First-principles data

β-TeO2 (Pbca)
functional: a calculation of effective masses (r²SCAN on HSE06+D3's structure, without spin-orbit coupling)
electron DOS mass: 0.59 m₀
hole density-of-states effective mass: 1.23 m₀
average effective mass of holes: 1.13 m₀
minimum interband spacing to the next-higher band over near-edge electron states: 0.49 eV
minimum directional electron effective mass: 0.31 m₀
heaviest principal electron mass: 1.02 m₀

Zr3Ni2S6 (R3)
functional: r²SCAN+rVV10, without spin-orbit coupling, at 300 K
electron DOS mass: 2.76 m₀
hole density-of-states effective mass: 0.69 m₀

AlTeBr (Pbca)
functional: a calculation of effective masses (r²SCAN on HSE06+D3's structure, without spin-orbit coupling)
electron DOS mass: 2.15 m₀
hole density-of-states effective mass: 4.88 m₀
average effective mass of holes: 2.25 m₀
minimum interband spacing to the next-higher band over near-edge electron states: 0.00 eV
minimum directional electron effective mass: 0.64 m₀
heaviest principal electron mass: 1.27 m₀

Ag2RaGeS4 (I222)
functional: r2SCAN
electron DOS mass: 0.29 m₀
hole density-of-states effective mass: 0.51 m₀
minimum interband spacing to the next-higher band over near-edge electron states: 1.74 eV
minimum directional electron effective mass: 0.22 m₀
heaviest principal electron mass: 0.41 m₀
energy separation between the CBM and the opposite-spin conduction band edge: 0.00 eV